Simulation summary

Ta2W3S8Se2 (Cm), sheet, 1 layer by r2SCAN+D3(BJ) → formation energy -0.95 eV atom⁻¹
InAlGaAs2Sb (P1) by HSEsol → hole eff. mass (directional harmonic avg.) 0.154 m_e, energy of mixing ΔE_mix (reference states: InAl2As2Sb and InGa2As2Sb, both in space group Cm) 1.635 meV atom⁻¹